Computed values

## zinc-blende GaSb in F-43m, no. 216
PBE results
empirical Vickers hardness estimate: 4.276 GPa
polycrystalline longitudinal sound velocity: 3.950 km/s
S-wave velocity of the polycrystalline material: 2.313 km/s
Θ<sub>D</sub> (elastic): 245.6 K
experiment: Knoop hardness 450 kgf/mm² (300 K), longitudinal speed of sound 4.3 km/s, transverse speed of sound 2.52 km/s, Debye temperature 265 K